A neutral Si-on-Cu antisite in TbCuSi (P63/mmc) (24-atom cell, from the pure elements) was studied in DFT (r2SCAN) (remark: doubtful: it includes the strain energy of another functional's geometry), where its formation energy E_f equals -0.1 eV. Within PET-OMat-S (machine-learned potential), a neutral molybdenum antisite on the titanium site in AuMoTi₂ (P4/mmm) (32-atom cell, chemical potentials of the pure elements) is found to have a formation energy E_f of 0.9 eV. Within PET-OMat-S (machine-learned potential), a neutral palladium antisite on the scandium site in Al₃Pd₂Sc₃Si (P31m) (54-atom cell, chemical potentials of the pure elements) is found to have a formation energy E_f of 0.7 eV. A neutral arsenic antisite on the indium site (next to 4 P) in ordered In₀.₃₇₅Ga₀.₆₂₅P₀.₆₂₅As₀.₃₇₅ (Pmm2) (32-atom cell, chemical potentials of the pure elements) was studied in DFT (PBEsol), where its formation energy E_f equals 1.8 eV. Within hybrid DFT (HSE06), a neutral Rh-on-Mg antisite (next to 3 Cu) in Ba4Mg2RhCu (P-6m2) (32-atom cell, from the pure elements) (remark: doubtful: it includes the strain energy of another functional's geometry) is found to have a formation energy E_f of -0.9 eV. The neutral lithium interstitial in Cs₃PS₃ (R3m) (56-atom cell, chemical potentials of the pure elements) was studied in PET-OMat-S (machine-learned potential), where its formation energy E_f equals 0.2 eV. A neutral vacancy on the carbon sublattice in CZn (P-3m1) (supercell of 36 atoms, under carbon-rich conditions) was studied in r2SCAN+D3(BJ) (remark: doubtful), where its formation energy E_f equals 6.6 eV. A neutral Se vacancy in Sc3SeS2 (Immm) (30-atom cell, from the pure elements) was studied in r2SCAN+SOC (remark: doubtful: it includes the strain energy of another functional's geometry), where its formation energy E_f equals 3.7 eV.